- cubic Al<sub>3</sub>Sc (Pm-3m), V_Sc–I complex, 3 Sc and 9 Al around I, with one Al hop giving V_Al + Al_Sc: r2SCAN+rVV10 on rescaled r2SCAN geometries (remark: not checked against measurements; the small cell strains the interstitial, raising its energy) binding energy of interstitial iodine to the vacancy excluding ZPE (positive for attraction) 2.54 eV, vacancy trap binding energy for the iodine interstitial (attraction positive, r2SCAN ZPVE included) 2.54 eV
- rutile TiO<sub>2</sub> codoped with 3 Ga_Ti and 3 Ta_Ti per 8 f.u., one special quasirandom structure, stress-free, Imm2 symmetry, parent rutile axes with a ≤ b: PBEsol on r2SCAN+rVV10 geometries (remark: not checked against measurements) avg. Ta Born effective charge (BEC, aa component) 6.79 e, average Born dynamical charge of Ta along b 6.79 e, mean Ta Born charge Z* parallel to the c axis 7.33 e, avg. O Born effective charge (BEC, aa component) -2.67 e, average Born dynamical charge of O along b -2.67 e, mean O Born charge Z* parallel to the c axis -2.90 e
- SiO<sub>2</sub>(101) (α-cristobalite, 4.9 single silanols/nm²), band of the antisymmetric C-H stretch of CH3 bonded to Ga (4 modes per cell) at the reacting site after the step O-H* + GaMe3 → O-GaMe2* + CH4, A<sub>cell</sub> = 1.6 nm²: DFT (PBEsol) (remark: not checked against measurements; the product may have lower forms) integrated IR absorption intensity per cell, polarised along the surface normal 5.4 km/mol
- single niobium adatom on suspended monolayer MoTe<sub>2</sub> (1H polytype) without defects: rev-vdW-DF2 on r2SCAN+rVV10 geometries (remark: the same calculation in r2SCAN+rVV10 missed its lab check; the top is a crossing of two electronic states) penetration transition-state energy vs. free atom -2.01 eV
- bare Ni(111) surface, ordered monolayer of the thiol C4H10S (R-SH → RS* + ½ H2, R = butyl), 1-molecule cell, 3.85 molecules/nm²: rev-vdW-DF2 (remark: this kind of calculation missed its lab check; such changes were mostly too negative) overlayer-induced change in work function ΔW -1.91 eV
- dissociation step *Rh(C<sub>2</sub>H<sub>5</sub>)F<sub>3</sub> → *RhF<sub>3</sub> + *C<sub>2</sub>H<sub>5</sub> on the (110) facet of RhAl terminated by both Al and Rh: r2SCAN+rVV10//rev-vdW-DF2 (remark: this method puts whole depositions too far uphill) surface reaction energy ΔE, each adsorbate in its own cell 1.30 eV
- (CH<sub>3</sub>)<sub>3</sub>CN overlayer on Mo(321), lateral cell area: 1.67 nm²: rev-vdW-DF2 Φ at 2.4 adsorbates per nm² 3.55 eV, mean Bader partial charge summed over each adsorbate, at 2.4 adsorbates per square nanometer -0.96 e, Φ at 3.0 adsorbates per nm² 3.45 eV, mean Bader partial charge summed over each adsorbate, at 3.0 adsorbates per square nanometer -0.94 e, Φ at 3.6 adsorbates per nm² 3.39 eV, mean Bader partial charge summed over each adsorbate, at 3.6 adsorbates per square nanometer -0.91 e
- R-type MoSe<sub>2</sub> homobilayer switching from AbA BcB to AbA CaC stacking by interlayer sliding, ε<sub>biaxial</sub> = -2%, registry given bottom first, anions in caps: DFT-LDA (remark: not checked against measurements; the LDA lacks long-range dispersion) interlayer binding energy per unit area 12.59 meV/Å^2
- monoclinic (P21/c) HfO2 with Y on 6.25% of the cation sites and compensating vacancies on 1.56% of the O sites, clamped to the polar phase's (001) plane at -3% biaxial strain, in its own lowest orientation, one quasi-random Hf30Y2O63 cell: r2SCAN+rVV10 average transverse effective charge Z*<sub>T</sub> of Y 3.97 e, average transverse effective charge Z*<sub>T</sub> of Hf 5.12 e, average transverse effective charge Z*<sub>T</sub> of O -2.56 e
- decomposition of chemisorbed or physisorbed Ti(NH<sub>2</sub>)Br<sub>4</sub> to surface-bound Ti(NH)Br<sub>4</sub> and H on N/Ti-terminated TiN(100): harmonic transition-state theory on rev-vdW-DF2 (remark: this method missed its lab check on barriers) 200 °C forward rate constant, log10(k/s⁻¹) 0.8, 300 °C forward rate constant, log10(k/s⁻¹) 2.9, 400 °C forward rate constant, log10(k/s⁻¹) 4.4, lg(k<sub>rev</sub>/s⁻¹) at 300 °C, site-normalised, unit coverages 8.4
- polar o-HfO<sub>2</sub> co-doped on the cation sublattice with La (6.25%) and Nb (6.25%), stress-free cell, one SQS of composition Hf<sub>28</sub>La<sub>2</sub>Nb<sub>2</sub>O<sub>64</sub>, uniform +P to -P reversal, polar ↔ spacer layers: r2SCAN+rVV10 (remark: another path to the same state is lower) volume per cation site at the transition state 35.81 Å³, theoretical energy band gap (at the transition state) 3.86 eV
- N diffusion into the Si-terminated TaSi<sub>2</sub>(10-12) surface, nitrogen at 1.0 atoms per nm², moving from its lowest energy minimum at depths up to 2.15 Å to its lowest at depths of 2.15 to 4.3 Å: BEEF-vdW on rescaled rev-vdW-DF2 geometries (remark: not checked against measurements; the saddle leads to a state with a displaced host atom) overall activation energy (no ZPE) 1.38 eV
- an O vacancy in a stack of amorphous Al2O3 between W(110) electrodes, 5.8 Å from the electrode's outer plane at interface 1, in the amorphous Al2O3, at a site bonded to 4 Al, 8.8×10¹³ per cm²: r2SCAN meta-GGA (remark: one site in one model; another charge is nearly as low; unstable Bader basins) Bader electron transfer from the defect to the electrode -0.25
- gas-phase silyl group transfer between Pt(CH<sub>2</sub>CHCH<sub>2</sub>)<sub>2</sub> and SiH<sub>4</sub> producing Pt(CH<sub>2</sub>CHCH<sub>2</sub>)(SiH<sub>3</sub>) and CH<sub>3</sub>CHCH<sub>2</sub>: transition-state theory with Eckart tunneling on PBE0-D3(BJ)//ωB97X-D3(BJ) (remark: not checked against measurements; part of the path wasn't followed, so the barrier may be higher; the pair may be trapped as a complex) log10 of the high-pressure-limit rate constant (cm³ molecule⁻¹ s⁻¹) at 100 °C -16.9, log10 of the high-pressure-limit rate constant (cm³ molecule⁻¹ s⁻¹) at 200 °C -15.9, log10 of the high-pressure-limit rate constant (cm³ molecule⁻¹ s⁻¹) at 300 °C -15.2, log10 of the high-pressure-limit rate constant (cm³ molecule⁻¹ s⁻¹) at 400 °C -14.7
- gas-phase dissociative electron attachment e⁻ + AlH3(PMe3) → AlH3⁻ + PMe3: r2SCAN-D4//ωB97X-D3(BJ) (remark: not checked against measurements) E<sub>th</sub> (thermochemical, 0 K) 0.67 eV
- antimony-doped SiGe (F-43m) with a dopant concentration of 8.7×10²⁰ atoms/cm³ (3.7% of the silicon replaced), ordered alloy, neutral dopants in a periodic supercell, undoped r2SCAN lattice parameters, without SOC: r2SCAN meta-GGA (remark: the same calculation in HSE06 missed its lab check) theoretical change in the gap between the host-like VBM and CBM on doping -0.015 eV
- initially bare (110)-oriented rutile TiO<sub>2</sub> after a surface uptake of 5.2 × 10¹⁴ HF/cm², A = 1.15 nm² per surface cell: r2SCAN+rVV10 (remark: a rebuilt layer, which a real surface needn't reach; sensitive to the slab's thickness) number of broken back bonds per cell 6
- H-decorated O vacancy near the interface of amorphous Al<sub>2</sub>O<sub>3</sub> on amorphous InGaZnO<sub>4</sub>, in the amorphous InGaZnO<sub>4</sub>, 0.7 Å away from interface 2: HSE06 hybrid DFT (remark: one site in one model; shallow levels aren't counted; the passivant doesn't stay bonded at the defect) stable charge state q for any E<sub>F</sub> in the a-InGaZnO<sub>4</sub> gap 3 e
- Mg-Hf co-doped h-BN-like AlN (4.17% Mg, 4.17% Hf of cation sites), constrained to be planar, fully relaxed Al<sub>44</sub>Mg<sub>2</sub>Hf<sub>2</sub>N<sub>48</sub> supercell, one special quasi-random structure: r2SCAN meta-GGA (remark: not checked against measurements) a lattice parameter 3.323 angstrom, unit-cell parameter c 4.178 angstrom
- amorphous Ga-Zn oxide (Ga:Zn = 1:1), Zn atom (bonded to 4 O; to 5 O without the defect; 3.95 Å from the defect) at interstitial H (charge -1; as a hydroxyl; nearest metals Ga at 2.4 Å, Zn at 2.4 Å, Zn at 2.7 Å, Zn at 3.1 Å and Zn at 3.2 Å): r2SCAN meta-GGA (remark: such values missed their lab check; a learned potential made the glass; metals trap two of the electrons, and in HSE06 such forms are almost never as stable as charge +1; includes a lasting rearrangement of the glass; the sign means little, as η is near 1) ⁶⁷Zn NMR quadrupolar coupling parameter C_Q 21.6 MHz, quadrupole asymmetry parameter η 0.93
- dissociation step *RuCl2(CO)2 → *RuCl2(CO) + *CO on N/Ru(0001) with 5.9 N atoms per nm² already on the surface, cell cross-section 1.02 nm^2: rev-vdW-DF2 (remark: this method missed its lab check on clean surfaces' barriers; the layer rearranges into a higher form than its reference, and a lower one may exist; the barrier may be too high, as the path starts above the reactants' lowest state; the saddle has no imaginary mode on a rigid slab) activation barrier for the back reaction starting from separately adsorbed products 1.27 eV
- aqueous-phase Ge–Cl scission of Ge(OH)<sub>3</sub>-Cl by the HF<sub>2</sub>⁻ ion, explicit solvation by 3 further H2O, 1 mol dm⁻³ etchant, by an associative mechanism: ωB97M-V/C-PCM//B3LYP-D4 (remark: this method missed its lab check) G(reactant complex) − G(separated reactants) at 25 °C 2.6 kJ/mol, relative Gibbs energy of TS1 (Ge-F bond forming and H transfer, 25 °C, separated reactants taken as zero) 10.0 kJ/mol, ΔG(INT) vs. separated reactants (adduct, 25 °C) -18.0 kJ/mol, ΔG(isolated reactants → transition state 2) for cleavage of the Ge–Cl bond at 25 °C -13.2 kJ/mol, relative free energy of the product complex (PC) at 25 °C, with the sum of the isolated reactants set to zero -33.9 kJ/mol
- otherwise hydrogen-terminated Si(110) surface, band of the bend of SiH bonded to Ge and two Si (mixed with the bend of SiH bonded to three Si; 2 modes per cell) at the reacting site after the step SiH2Cl2(g) → SiHCl2* + H* (at two bonded surface atoms (bare Ge and bare Ge)), A<sub>cell</sub> = 1.3 nm²: DFT (PBEsol) (remark: not checked against measurements; the product may have lower forms) integrated IR absorption intensity per cell, polarised along the surface normal 0.8 km/mol
- O-site N dopant in a-InGaZnO<sub>4</sub>, O site, original bond lengths 1.91 Å (Zn) and 2.09, 2.18, 2.27 Å (In), Fermi energy at the CBM, relative to ½N<sub>2</sub> and ½O<sub>2</sub>: HISS (remark: a learned potential made the glass; not checked against measurements, and a related check on crystals missed; one site in one model) ΔE<sub>f</sub> (charge +1) 7.32 eV, ΔE<sub>f</sub> (charge -1) 3.42 eV
- the 180° domain wall on (100) in polar orthorhombic (Pca21) ZrO2, with the tetragonal pattern reversed and the polar layers in register, strained across the polar axis by +1.5% along a and 0% along b: LDA on r2SCAN+rVV10 geometries (remark: not checked against measurements) domain wall energy 241.3 mJ/m², domain-wall migration barrier for a one-step move of the whole wall, oxygen crossing the cation plane 29.3 mJ/m²
- single adatom of Mo on the Cu(111) substrate capped with one pseudomorphic Co layer: transition-state theory on PBEsol (remark: not checked against measurements; the added element's arrangement is assumed) site-to-site jump frequency per path along the easiest direction at 25 °C 2.7e+06 s⁻¹, site-to-site jump frequency per path along the easiest direction at 100 °C 4.5e+07 s⁻¹, site-to-site jump frequency per path along the easiest direction at 250 °C 1.1e+09 s⁻¹, site-to-site jump frequency per path along the easiest direction at 400 °C 6.8e+09 s⁻¹
- [Fe(C<sub>3</sub>H<sub>4</sub>N<sub>2</sub>)(OH)(H<sub>2</sub>O)<sub>4</sub>]+ in aqueous media, octahedral, quintet, ligand bound by 1 ring N, protonated at ring N; ligand, in any protonation state: imidazole: ωB97M-V/SMD//B3LYP-D4 with no outer waters Wiberg bond order between iron and the coordinated ring nitrogen 0.21, Fe-OH bond order (Wiberg) 0.34, lowest Wiberg index between iron and an aqua ligand 0.09, largest Fe–water Wiberg bond order 0.14
- SiO<sub>2</sub>/Si(001) (model 4), Si atom (bonded to 4 O at 1.60 to 1.65 Å; 1.7 Å from the defect's centre; 8.0 Å into the amorphous SiO2 from the interface) at an O dangling bond (backed by one Si) (charge 0; spin moment 1 μB; 7.4 Å into the amorphous SiO2 from the interface) in a stack: HSE06 hybrid DFT (remark: one small model of the interface) Si IAO charge (ground state) 1.83 e
- OH-terminated amorphous Al<sub>2</sub>O<sub>3</sub> (7.2 OH nm⁻²), Al atom (bonded to 2 C and Cl, and to O of the surface) of intact adsorbed AlMe2Cl, at a coverage of 0.90/nm²: r2SCAN on r2SCAN+rVV10 geometries (remark: one small patch, and a learned potential made the glass; the surface is metastable, as it has a lower form; a bond of the surface opens) atoms-in-molecules (AIM) charge on Al in the ground state 2.35 e, Bader charge of Al with the core hole (hole charge included) 2.49 e, number of electrons gained by the adsorbate on core-hole formation from Bader analysis, which overestimates the charge transfer 0.16
- aqueous conversion of [CoF(OH)(H2O)4] (octahedral, quartet) to [CoF(OH)(H2O)2] (tetrahedral, quartet), water gained or lost referenced to the liquid: r2SCAN-D4/SMD//B3LYP-D4 with no outer waters (remark: not checked against measurements) Gibbs energy change under standard-state conditions at 25 °C -1.6 kJ/mol
- m-Hf<sub>0.5</sub>Zr<sub>0.5</sub>O<sub>2</sub> (-111) slab in vacuum (P21/c, 5 cation layers), hafnium and zirconium occupying alternate planes, 3 H<sub>2</sub>O added to each face of the 44 Å² cell: PBEsol on r2SCAN+rVV10 geometries (remark: the same calculation in r2SCAN+rVV10 missed its lab check) surface formation energy (mean of both faces, relative to the crystal and free H2O at 0 K) -0.20 J m⁻², energy of adsorption on the initially bare film, per H<sub>2</sub>O (negative when energetically favoured) -1.211 eV
- elementary step Al(CH<sub>3</sub>CH(CH<sub>2</sub>)CH<sub>3</sub>)2* + TaI<sub>5</sub>* → Al(CH<sub>3</sub>CH(CH<sub>2</sub>)CH<sub>3</sub>)2I* + TaI<sub>4</sub>* over Al<sub>3</sub>Ta(110) with Al termination: harmonic transition-state theory on RPBE//rev-vdW-DF2 (remark: close to its periodic image, so may depend on the cell's size) lg(k<sub>rev</sub>/s⁻¹) at 300 °C, site-normalised, unit coverages -1.3